Computed values

H diffusion along the coherent interface of Ir(111) with Ru(0001) (1:1 lattice match, 0° rotation, strains of 0.5% and 0.5% in Ru) was studied in PBEsol (remark: the same calculation in r2SCAN missed its lab check; an idealized interface; the defect probably lies lower away from the interface), where its energy of the interstitial H above the most stable state of H there equals 0.00 eV.